Compound; Space group; Functional; Remark; Density of states within about 0.2 eV of the Fermi level [states/eV per atom]; Mean Fermi velocity [10⁵ m/s]; Spin polarisation near the Fermi level [%]; Largest spin moment on one atom [μB]; observed
MnZn3; R-3m; DFT (PBEsol); not the ground state; 0.656; 4.104; -17.81; 2.757; MnZn3 (α): ordered moment = 2.5 μB (for Mn, neutron diffraction)